Simulation summary

[r2SCAN ΔSCF on r2SCAN+rVV10 geometries] O-precovered Ru(0001) (0.25 ML, hcp sites, 2×2), surface Ru atom (bonded to 9 Ru, and to O of the adsorbate; 1.2 Å below the adsorbate-free surface's top heavy atom) beside the adsorbed product of the step MeOH → OMe* + H* (MeOH dissociates at a bond to H), coverage 0.99 × 10¹⁴ cm⁻² (remark: the product may have lower forms): core-level Ru 3d5/2 binding energy (from the Fermi level, calibrated to one measured line) = 279.69 eV, core-level Ru 3d5/2 binding-energy shift (relative to the substrate's own line) = -0.31 eV, initial-state part of the Ru 3d5/2 shift (relative to the substrate's own line) = -0.23 eV, final-state (screening) part of the Ru 3d5/2 shift (relative to the substrate's own line) = -0.08 eV
[rev-vdW-DF2//r2SCAN+rVV10] fluorinated anatase TiO2(101) with an F coverage of 10.3 nm⁻², reaction Ti(HCOO)3* + F* + HCOOH(g) → Ti(HCOO)4* + HF(g) at a top Ti atom (originally bonded to 4 O and 2 F), 1.16 nm² surface cell (remark: not checked against measurements): reaction energy of the ligand's uptake = 0.36 eV
[a mean-field microkinetic model on optB88-vdW//rev-vdW-DF2 (worse than guessing on published processes)] thermal ALD of TiSi on Si-terminated TiSi(210) (axes b < c < a) from Ti(CH3)2Cp2, then Si2H6, doses: 10 Pa for 2 s then 100 Pa for 10 s, with 5 s purges (remark: this model missed its lab check; growth from the precursor alone may be false; the model has no sink for the precursor's carbon, so any that stays limits growth; no growth of TiSi, with solid C favoured; that may be false, as this functional puts deposition too far uphill): net Si growth per cycle (300 °C) = 0.00 atoms/nm², net Ti growth per cycle (300 °C) = 0.00 atoms/nm²
[a collision-limit estimate on CCSD(T)//PBE0-D3(BJ)] gas-phase reaction VCl3(NHtBu) → VCl3 + NHtBu (remark: not checked against measurements; the program warned about an electronic state): log10 of an upper bound on the high-pressure rate constant in s⁻¹ (200 °C) = -14.4, log10 of an upper bound on the high-pressure rate constant in s⁻¹ (300 °C) = -8.4, log10 of an upper bound on the high-pressure rate constant in s⁻¹ (400 °C) = -4.2